RPBE//rev-vdW-DF2 predicts that the formation of CH₃CH(CH₃)CH₃* and Al* from Al(CH₃CH(CH₂)CH₃)* and H* on the Al/Ru-terminated (110) surface of RuAl (remark: this method puts whole depositions too far uphill) has a ΔE of reaction with adsorbates at infinite separation of 0.45 eV. RPBE//rev-vdW-DF2 gives the reaction Hf(cyclo[CCHCHCHCH])(NH)* → Hf(NH)* + cyclo[CCHCHCHCH]* on Hf/N-terminated HfN(100) (remark: this method puts whole depositions too far uphill) a ΔE of reaction with adsorbates at infinite separation of 1.71 eV. RPBE//rev-vdW-DF2 predicts that the reaction CH3OH* + Cl* → CH3O* + HCl* on Ru(0001) precovered with 5.9 Cl per nm² (1.02 nm² cell) (remark: not checked against measurements) has a ΔE of reaction with adsorbates at infinite separation of 1.11 eV. RPBE//rev-vdW-DF2 gives the reaction Ir(CH2CHCHCH2)(Cp)* → Ir(cyclo[CCHCHCHCH])(CH2CHCHCH2)* + H* on Ir(100) (remark: this method puts whole depositions too far uphill; an adsorbate's ring lies on the surface, and has nearly left its metal) a ΔE of reaction with adsorbates at infinite separation of -3.32 eV.